With MS-B86bl, we obtain for a Zr_{Ti} center (8-fold site) in Ti₅Si₃O (No. 193) (5% Zr) a density of states within about 0.4 eV of the Fermi level of 0.517 states/eV per atom.
Calculations on a Cu_{Zn} center in Ba₂IrZnN (No. 123) (25% Cu) with DFT (PBEsol) yield a density of states within about 0.4 eV of the Fermi level of 0.484 states/eV per atom.
With DFT (PBEsol), we obtain for W3MoSi8 (P4/mmm) a density of states within about 0.4 eV of the Fermi level of 0.130 states/eV per atom.
In experiments on Mn (I-43m), the ordered moment is 1.9 μB (α-Mn, for Mn, first of four inequivalent moments). Calculations on Mn (No. 217) with DFT (r2SCAN) (remark: doubtful) yield a density of states within about 0.4 eV of the Fermi level of 0.838 states/eV per atom, a spin polarisation near the Fermi level of -6.40 % and a largest spin moment on one atom of 4.246 μB.
With hybrid DFT (HSE06), we obtain for ordered HfZrMo₀.₅W₀.₅Ir (No. 115) a density of states within about 0.4 eV of the Fermi level of 0.669 states/eV per atom and an energy of mixing from HfZrMoIr and HfZrWIr in the F-43m structure of -0.794 meV/atom.
With DFT (r2SCAN), we obtain for Zr3N2 (C2/m) a density of states within about 0.4 eV of the Fermi level of 0.419 states/eV per atom.
With BLYP, we obtain for delafossite PdCoO₂ (No. 166) a density of states within about 0.4 eV of the Fermi level of 0.269 states/eV per atom.
With SOGGA, we obtain for Ta₄Mo₂RuCo (No. 166) a density of states within about 0.4 eV of the Fermi level of 0.513 states/eV per atom, a spin polarisation near the Fermi level of 26.03 % and a largest spin moment on one atom of 1.096 μB.
With DFT (PBEsol), we obtain for a Mo_{W} center (next to 8 Al and 4 Co) in W₄CoCuAl₁₀ (No. 123) (6.25% Mo) a density of states within about 0.4 eV of the Fermi level of 0.355 states/eV per atom, a spin polarisation near the Fermi level of -36.72 %, a net spin moment of the cell of 6.122 μB and a largest spin moment on one atom of 1.246 μB.
With hybrid DFT (HSE06), we obtain for a neutral Bi vacancy (next to 8 Bi, 2 Ca and 2 La) in CaLaBi6 (P4/mmm) (32-atom cell) (remark: doubtful) a density of states within about 0.4 eV of the Fermi level of 0.496 states/eV per atom.
Calculations on NbNiAl₂ (No. 123) with r2SCAN+rVV10 yield a density of states within about 0.4 eV of the Fermi level of 0.388 states/eV per atom.
Calculations on α-NbPd₃ with DFT-LDA yield a density of states within about 0.4 eV of the Fermi level of 0.516 states/eV per atom.
Calculations on a neutral Zn_{Ir} center in IrPdZnSn (No. 119) (32-atom cell) with SOGGA11 yield a density of states within about 0.4 eV of the Fermi level of 0.431 states/eV per atom.
With hybrid DFT (HSE06), we obtain for C substituting for O (site 3 of 4) in La4Al3O10 (I4/mmm) (5% C) a density of states within about 0.4 eV of the Fermi level of 0.003 states/eV per atom.
Calculations on a Mg_{Ag} center in AgCuGa₄ (No. 123) (1 in 4) with DFT (r2SCAN) yield a density of states within about 0.4 eV of the Fermi level of 0.288 states/eV per atom.
With DFT (r2SCAN), we obtain for Cs₂KNiF₆ (No. 225) (remark: doubtful) a density of states within about 0.4 eV of the Fermi level of 0.626 states/eV per atom and a spin polarisation near the Fermi level of -33.79 %.